First-principles data

MgVO₃ in P1̄, temperature: 1200 by PET-OMat corrected by r2SCAN => size of the mean linear thermal expansion from 300 to 1200 K 10.4 10⁻⁶/K